crystal	symmetry	case	functional	surface energy per unit area [J/m²]
Hg2I3Br	Cm, No. 8	(1 0 0) facet	r2SCAN+rVV10	0.24